Crystal  Symmetry  System  Functional  Remark  Largest spin moment on one atom [μB]
GdTe3  Cmcm  two-dimensional structure, 1 layer  HSE06+D3(BJ)  -  7.096
Sr3CaIrO6  R-3c  -  vdW-DF-cx  -  0.556
SrPuO4  R-3m  -  DFT-HSE06  -  2.436
Co3Se4  C2/m  -  HISS  -  2.580
FeCuBi2O6  R3  -  r2SCAN+rVV10  not the ground state; doubtful  3.633
SrMnTeO6  P312  (11-20) surface, 10.2 Å film  HSE12  -  2.773
CuSiF6  P-1  -  mBJ  -  0.915
Y3MoO6  R-3  -  rev-vdW-DF2+U  -  2.576